First-principles data

With r2SCAN+rVV10 with HSE06 band edges, we obtain for interstitial Bi in Bi2Te3 [C2/m] (in the growth that favours it most) (remark: further charges may be stable; From another starting structure this defect rearranged the whole cell, so a lower form exists, its energies are upper limits, and its levels may be wrong) a formation energy with Fermi level at valence band top (charge +3) of -0.20 eV, a formation energy with Fermi level at valence band top (charge +1) of 0.68 eV and a formation energy with Fermi level at valence band top (charge 0) of 1.22 eV. Calculations on the N_O-Hf_Al associate in theta-aluminium oxide with HSE (remark: the host may rearrange around Hf_Al–N_O(+3)) yield a binding energy (positive if they attract) (Hf_Al(+1) + N_O(+2) → Hf_Al–N_O(+3)) of -1.18 eV.